Calculated properties

rMS-RPBEl predicts that a (010) film of Au6Ag5Sn (about 9 Å thick ({11-20} on the underlying hexagonal axes)) has a density of states within about 0.2 eV of the Fermi energy of 0.316 states/eV per atom.
HSE06 predicts that a Ni<sub>2</sub>PtFeMn<sub>2</sub>(110) slab (P4mm) (7.7 Å thick layer) (remark: doubtful: the run may have ended in a false, metastable or unconverged electronic or spin state) has a density of states within about 0.2 eV of the Fermi energy of 0.190 states/eV per atom, a spin polarization near the Fermi level of 16.85 % and a highest spin magnetic moment among all atomic sites of 4.436 μ_B.
MGGAC predicts that a Ga<sub>3</sub>IrMg<sub>3</sub>Ge<sub>2</sub>(10-10) slab (P-62m) (11.8 Å thick layer) (remark: doubtful) has a density of states within about 0.2 eV of the Fermi energy of 0.315 states/eV per atom.
PBEsol predicts that an In<sub>2</sub>Ag<sub>2</sub>AuPd<sub>2</sub>(110) slab (C2/m) (11.3 Å thick layer) has a density of states within about 0.2 eV of the Fermi energy of 0.369 states/eV per atom.
PBEsol gives Ni<sub>2</sub>TiSi<sub>6</sub> (P-3m1) a density of states within about 0.2 eV of the Fermi energy of 0.399 states/eV per atom, an arithmetic mean of the Voigt and Reuss shear moduli of 70.79 GPa, an isotropic Young's modulus in the Voigt–Reuss–Hill (VRH) scheme of 183.0 GPa, a C11 of 233.6 GPa, a C12 of 126.3 GPa and a C13 of 80.95 GPa.
HSE06 gives a La<sub>3</sub>Si<sub>2</sub>C<sub>2</sub>(100) slab (I4/mmm) (7.6 Å thick layer) a density of states within about 0.2 eV of the Fermi energy of 0.594 states/eV per atom.
LDA predicts that an Au<sub>3</sub>TiMg<sub>2</sub>(101) slab (P4/mmm) (12.1 Å thick layer) has a density of states within about 0.2 eV of the Fermi energy of 0.662 states/eV per atom, a spin polarization near the Fermi level of 7.68 % and a highest spin magnetic moment among all atomic sites of 0.915 μ_B.
HSE06 gives CuIrHfSc (F-43m) a density of states within about 0.2 eV of the Fermi energy of 0.548 states/eV per atom and a mean magnitude of the group velocity on the Fermi surface of 4.602 10⁵ m/s.
HISS predicts that a thin film exposing the (100) face of Co<sub>3</sub>Ru<sub>2</sub> (~11 Å thick ({211} of the parent cubic lattice), outermost Ru replaced by Ag) has a density of states within about 0.2 eV of the Fermi energy of 0.323 states/eV per atom, a spin polarization near the Fermi level of -25.09 % and a highest spin magnetic moment among all atomic sites of 2.309 μ_B.
r2SCAN predicts that an AlPtSr<sub>2</sub>(11-20) slab (R3m) (6.5 Å thick layer) has a density of states within about 0.2 eV of the Fermi energy of 0.793 states/eV per atom.
HSE06 gives the (010) surface of LaYPt2 (Amm2) (7.6 Å film) a density of states within about 0.2 eV of the Fermi energy of 0.575 states/eV per atom.
HSE06 gives a RhNbBaAs<sub>2</sub>(100) slab (I-4m2) (8.2 Å thick layer) a density of states within about 0.2 eV of the Fermi energy of 0.552 states/eV per atom.
PBEsol predicts that a thin film exposing the (001) face of Ni<sub>4</sub>SrP<sub>2</sub> (~9 Å thick, indexed on the ordered crystal's axes, outermost Sr replaced by Ba) has a density of states within about 0.2 eV of the Fermi energy of 0.899 states/eV per atom.
r2SCAN+D3(BJ)-ATM gives an AlK<sub>2</sub>F<sub>6</sub>(11-20) slab (P-3m1) (11.2 Å thick layer) (remark: doubtful: a missing or small moment may come from starting with too little spin, or none) a density of states within about 0.2 eV of the Fermi energy of 1.342 states/eV per atom.
HISS predicts that the (10-11) surface of Ir (R-3m) (11.7 Å film) has a density of states within about 0.2 eV of the Fermi energy of 0.815 states/eV per atom.
PBEsol gives an Y<sub>2</sub>AsSb(11-20) slab (P6<sub>3</sub>/mmc) (8.3 Å thick layer) a density of states within about 0.2 eV of the Fermi energy of 0.146 states/eV per atom.